First-principles data

Crystal; Case; Theory; Remark; Trap level E_t(+1/-1) measured from E_V of the WSe2 monolayer [eV]
H at an interstitial site near the interface between the WSe2 monolayer and its amorphous HfO2 overlayer; 6.7 Å inside a-HfO2 from interface 2, coordinated by 1 O (q = +1) or 2 Hf (q = -1); r2SCAN+rVV10; "one site in one model; the same calculation in HSE06 missed its lab check"; 1.13